PBEsol on r²SCAN geometries gives Re hopping between interstitial positions in AlNTi<sub>2</sub> (space group P6<sub>3</sub>/mmc) (remark: not checked against measurements) a migration barrier within the (001) plane of 0.71 eV and a solution energy at the highest saddle point, relative to bulk Re of 3.64 eV.
optB86b-vdW on r²SCAN geometries predicts that Zn hopping between interstitial positions in N<sub>5</sub>Ta<sub>4</sub> (space group I4/m) (remark: not checked against measurements) has an energy barrier for migration parallel to [001] of 5.18 eV, an E<sub>m</sub> (3D), upper bound of 5.26 eV and a solution energy at the highest saddle point, relative to bulk Zn of 7.37 eV.
rev-vdW-DF2 predicts that diffusion of the interstitial O in bulk Pnma NiSi (remark: the same calculation in r2SCAN missed its lab check; some host atoms leave their sites in the lowest form) has a migration energy of 0.48 eV.
PBEsol on r²SCAN geometries predicts that Pt migration by the vacancy mechanism in Ru2Al3 (space group I4/mmm) (starting from Pt on Al's site and a vacancy of Al, whose lowest pair has Pt moved to Ru's site) (remark: not checked against measurements; an upper bound; activation energies built on it missed their lab check) has a migration barrier within the (001) plane of 1.44 eV, an E<sub>m</sub> (3D), upper bound of 2.92 eV and a maximum saddle-point energy of the dopant-moving jumps, with the lowest dopant–vacancy pair as zero of 0.59 eV.